At the rev-vdW-DF2 level, the reaction HCl* + O* → OH* + Cl* on Al/Cu-terminated θ-CuAl2(101) shows a Cl-H bond length in the transition state (breaking bond) of 1.39 Å, a forming H-O bond distance at the TS of 1.50 Å, an abs(ν_imag) at the TS, rigid slab of 75 cm^-1, a q_ads(TS), net Bader charge of -1.83 e and a zero-point energy contribution to the forward activation barrier of 0.01 eV.